Simulation summary

According to MACE-MPA-0 (machine-learned potential), the Ta_Zr defect in strontium zirconium oxide (No. 62) (1 in 8) has a ΔE_sub of 1.1 eV.
According to PBEsol, Cu substituting for Mg (12-fold site) in Mg2Si (Pnma) (1 in 16) has a ΔE_sub of 0.2 eV.